trigonal PbSiAs₂ (space group P3m1) was studied in PBEsol+D3(BJ)+SOC, where its average DOS within approximately ±0.2 eV of the Fermi level equals 0.140 states/eV per atom.